Within rev-vdW-DF2, the reaction Rh(MeCp)(chd)* + H* → Rh(chd)* + MeCpH* on Rh(211) (MeCpH: 1-methylcyclopentadiene, chd: 1,3-cyclohexadiene) (remark: the saddle is only one stage's, and another may be higher; a lower path, on which other bonds change too, may exist; DFT didn't follow the whole path) is found to have a Rh–C distance in the transition state, breaking bond of 2.17 angstrom, a transition-state C–H distance for the bond being formed of 1.44 angstrom, a transition-state imaginary-mode wavenumber with immobile slab atoms, sign dropped of 844 cm-1, a Q_ads^TS (Bader, net) of -0.02 e and a ZPE correction to Ea,fwd of -0.02 eV.